Simulation summary

Calculations on Nb4Ni (Fmmm) (at 4 GPa) with PBEsol yield a density of states within about 0.2 eV of the Fermi energy of 0.952 states/eV per atom.
Calculations on Mn2CoGe (F-43m) with HSE06 (remark: doubtful: the run may have ended in a false, metastable or unconverged electronic or spin state) yield a density of states within about 0.2 eV of the Fermi energy of 0.164 states/eV per atom, a spin polarisation of the electronic states near the Fermi level of 65.79 % and a largest single-site spin moment (m_max) of 3.984 μB.
With LDA, we obtain for Z-phase NbCrN (-1% uniaxial strain along [001]) a density of states within about 0.2 eV of the Fermi energy of 0.380 states/eV per atom, an elastic strain energy of 1.950 meV/atom and a uniaxial stress σ (positive in tension) of -5.482 GPa.
With r²SCAN+SOC, we obtain for Lu2AuZn (Pm) a density of states within about 0.2 eV of the Fermi energy of 0.546 states/eV per atom and a mean magnitude of the group velocity on the Fermi surface of 3.792 10⁵ m/s.
Calculations on hexagonal Ni3Sn (+1.2% uniaxial strain along [1-100]) with r2SCAN yield a density of states within about 0.2 eV of the Fermi energy of 0.575 states/eV per atom, an elastic strain energy of 1.241 meV/atom and a uniaxial stress σ (positive in tension) of 2.603 GPa.
With r²SCAN+D4, we obtain for Ag5Cu3 (P4/mmm) (+1.5% uniaxial strain along [110]) a density of states within about 0.2 eV of the Fermi energy of 0.267 states/eV per atom, an elastic strain energy of 0.661 meV/atom and a uniaxial stress σ (positive in tension) of 1.123 GPa.
Calculations on YCuInGa4 (P4/mmm) with LDA yield a density of states within about 0.2 eV of the Fermi energy of 0.395 states/eV per atom.
Calculations on YFeSi (P4/nmm) with r²SCAN+SOC yield a density of states within about 0.2 eV of the Fermi energy of 0.751 states/eV per atom.